ZrSi7C8 (space group P3m1)
functional: DFT-PBE
CBM effective mass: 0.95 m₀

monoclinic Ge4SSe2Te (space group No. 6), -3% [010] uniaxial strain, lateral dimensions fixed
functional: rev-vdW-DF2
remark: doubtful: the gap is so narrow that the bands may be inverted
CBM effective mass: 0.24 m₀

trigonal Ga2InP3 (space group No. 156), +1.5% equibiaxial strain in (0001), other strain components zero
functional: GLLB-SC
CBM effective mass: 0.11 m₀

hexagonal Rb3Cl2Br (space group No. 187)
functional: PBE+D3(BJ)
CBM effective mass: 0.41 m₀

rhombohedral Zn6MgSe7 (space group No. 160)
functional: PBE+D3(BJ)
CBM effective mass: 0.11 m₀

hexagonal cadmium monosulfide (space group No. 186)
functional: DFT-PBEsol
CBM effective mass: 0.11 m₀
experiment: CdS (wurtzite, P63mc): electron mass 0.208 m_e

orthorhombic TiZrBa2O6 (space group No. 25), +1% equibiaxial strain in (010), other strain components zero
functional: vdW-DF-cx
CBM effective mass: 0.71 m₀

orthorhombic lead(II) zirconate (space group No. 38), +1.6% equibiaxial strain in (010), other strain components zero
functional: DFT-r2SCAN
CBM effective mass: 0.37 m₀